Simulation summary

compound; system; method; remark; result
free-standing (110) slab of monoclinic (P21/c) ZrO2 with 5 cation layers; nothing adsorbed on either face; HSE06 on r²SCAN+rVV10 geometries; "not checked against measurements; the k-mesh can miss a band edge"; "electron affinity (E_vac − bulk E_C), higher-E_vac face 1.60 eV; χ (bulk CBM, lower-E_vac side) 1.57 eV"
a free-standing (-111) film of 5 cation layers cut from monoclinic (P21/c) HfO2; with 6 H2O taken up on each face per 44 Å² cell; one-shot HSE06 on r²SCAN+rVV10 orbitals and geometries; "not checked against measurements; some molecules are loosely bound and turn easily; sensitive to the arrangement of H; the k-mesh can miss a band edge"; bulk-referenced electron affinity (average of the two surfaces) 0.71 eV
free-standing (111) slab of monoclinic (P21/c) Hf0.5Zr0.5O2 with 5 cation layers; Hf planes alternating with Zr planes, each surface with 1 excess O bound as peroxo species per 49 Å² cell; one-shot HSE06 on r²SCAN+rVV10 orbitals and geometries; "not checked against measurements; the k-mesh can miss a band edge"; "electron affinity (E_vac − bulk E_C), higher-E_vac face 2.85 eV; χ (bulk CBM, lower-E_vac side) 2.76 eV"
unsupported slab model of β-Ga2O3(100) built from 6 cation layers of the C2/m crystal; indexed on a 12.2 × 3.0 × 5.8 Å cell, 2×1 cell, with 2 × (O replaced by 2 F) on each face per 35 Å² cell; one-shot HSE06 on r²SCAN+rVV10 orbitals and geometries; "not checked against measurements; the k-mesh can miss a band edge"; bulk-referenced electron affinity (average of the two surfaces) 6.09 eV